Calculated properties

MgNaSb in #216
functional: r2SCAN+rVV10
K0: 36 GPa

BiPbPd5 in #8, (112) surface plane
functional: RPBE
remark: relaxed again to a volume 12% larger than its try's
RPBE ΔE_ads(*O): 1.79 eV
E_ads of OH (RPBE): 0.69 eV
RPBE adsorption energy of O relative to that of OH: 1.10 eV

NbRaO3 in #221, (310) surface plane
functional: r2SCAN+rVV10
surface energy: 1.6 J/m²

SrTlO2 in #166
functional: DFT (r2SCAN)
cell volume per atom: 17 A^3/atom

Pb2TeF2 in I4/mmm
functional: hybrid DFT (HSE06)
calculated band gap: 0.8 eV

Ta2Hf2Sr3N8 in #12
functional: DFT (r2SCAN)
net magnetization: 0.0 μB per atom

GaInI3 in #14, (010) surface plane
functional: r2SCAN+rVV10
surface energy: 0.2 J/m²

PbPt6U in #123
functional: DFT (r2SCAN)
density: 19.02 g/cm³
energy relative to competing phases: 65 meV atom⁻¹
cohesive energy (E_coh): 5.78 eV/atom
DOS(EF): 0.32 per eV per atom

PtNiBa2O6 in #164
functional: r2SCAN+U
area-weighted mean surface energy from the Wulff construction: 0.77 J/m²
surface area fraction of the dominant form on the equilibrium crystal shape: 76 %
Wulff shape flatness: 1
equilibrium morphology sphericity: 0.79
formation energy of a 5-nanometer particle: -1.733 eV/atom

SnNaSbO3 in #198
functional: DFT (r2SCAN)
density: 4.31 g/cm³
cohesive energy (E_coh): 3.97 eV/atom

Hf16Ta2CdGa4C12Bi4 in #10
functional: DFT (r2SCAN)
net magnetization: 0.0 μB per atom

La15TlO24 in #148, (40-41) surface plane
functional: DFT (r2SCAN)
surface energy: 0.7 J/m²